Calculated properties

one-shot HSE06 on r2SCAN+rVV10 orbitals and geometries predicts that an unsupported (111) nanosheet comprising 5 cationic layers of orthorhombic Pca21-Hf$_{0.5}$Zr$_{0.5}$O$_2$ (polar axis c, Hf and Zr in alternate planes, with 4 × (O added as a peroxide) on each face per 45 Å² cell) (remark: this method missed its lab check; the k-mesh can miss a band edge) has an ionisation energy (from the bulk band edge, polarization's positive face) of 8.25 eV and an ionisation energy (from the bulk band edge, polarization's negative face) of 9.38 eV.

one-shot HSE06 on r2SCAN+rVV10 orbitals and geometries predicts that a free-standing (01$\bar{1}$1) film of 6 cation layers cut from hexagonal (P-3m1) La$_2$O$_3$ (indexed on a 3.9 × 3.9 × 6.1 Å cell, 2×1 cell, with 3 HF taken up on each face per 55 Å² cell) (remark: this method missed its lab check; sensitive to the arrangement of H; the k-mesh can miss a band edge) has an ionisation energy (from the bulk band edge, mean of both faces) of 6.46 eV.

r2SCAN+rVV10 predicts that a free-standing (101) slab of tetragonal (P42/nmc) ZrO$_2$ with 6 cation layers (indexed on a 3.6 × 3.6 × 5.2 Å cell, bare, doped with 1 Sn for Zr per 45 Å² cell, dopants in the second cation layer) (remark: not checked against measurements; the k-mesh can miss a band edge) has an ionisation energy (face near the dopants) of 7.14 eV, an ionisation energy (far face) of 7.13 eV, an electron affinity (face near the dopants) of 2.92 eV, an electron affinity (far face) of 2.90 eV and a calculated band gap (counting any surface states) of 4.2 eV.

HSE06 on r2SCAN+rVV10 geometries gives a Pbcn ZrO$_2$ (100) slab in vacuum (6 cation layers) (indexed on a 5.0 × 5.6 × 5.2 Å cell, with 1 × (O replaced by NH) on each face per 29 Å² cell) (remark: this method missed its lab check; the Pbcn crystal isn't quite a minimum; it may have no barrier to the lower form; sensitive to the arrangement of H; only metastable; the k-mesh can miss a band edge) an ionisation energy (from the bulk band edge, mean of both faces) of 7.47 eV.

r2SCAN+rVV10 gives a free-standing (001) film of 6 cation layers cut from tetragonal (P42/nmc) HfO2 (indexed on a 3.6 × 3.6 × 5.2 Å cell, at +3% biaxial strain, bare) (remark: the same calculation in HSE06 missed its lab check; it may have no barrier to the lower form; only metastable; the k-mesh can miss a band edge) an ionisation energy (from the bulk band edge, mean of both faces) of 7.70 eV.

r2SCAN+rVV10 predicts that a free-standing (-111) film of 6 cation layers cut from monoclinic (P21/c) HfO2 (with 2 H2O taken up on each face, doped with 1 Ti for Hf per 44 Å² cell, dopants in the second cation layer) (remark: not checked against measurements; sensitive to the arrangement of H; the k-mesh can miss a band edge) has an ionisation energy (face near the dopants) of 6.64 eV, an ionisation energy (far face) of 6.43 eV, an electron affinity (face near the dopants) of 3.26 eV, an electron affinity (far face) of 3.05 eV and a calculated band gap (counting any surface states) of 3.4 eV.

one-shot HSE06 on r2SCAN+rVV10 orbitals and geometries predicts that an m-Hf$_{0.5}$Zr$_{0.5}$O$_2$ ($\bar{1}$11) slab in vacuum (P21/c, 6 cation layers) (Hf and Zr in alternate planes, bare, doped with 1 Be for Hf and 1 O vacancy per 44 Å² cell, dopants in the middle layers) (remark: not checked against measurements; the k-mesh can miss a band edge) has an ionisation energy (face with the higher vacuum level) of 7.57 eV, an ionisation energy (face with the lower vacuum level) of 7.24 eV, an electron affinity (face with the higher vacuum level) of 2.91 eV, an electron affinity (face with the lower vacuum level) of 2.57 eV and a calculated band gap (counting any surface states) of 4.7 eV.

r2SCAN+rVV10 predicts that a free-standing (100) film of 6 cation layers cut from rutile (P42/mnm) TiO2 (2×2 cell, with 1 × (3 O replaced by 2 N) on each face per 54 Å² cell) (remark: not checked against measurements; the k-mesh can miss a band edge) has an ionisation energy (face with the higher vacuum level) of 7.31 eV, an ionisation energy (face with the lower vacuum level) of 7.26 eV, an electron affinity (face with the higher vacuum level) of 5.11 eV, an electron affinity (face with the lower vacuum level) of 5.07 eV and a calculated band gap (counting any surface states) of 2.2 eV.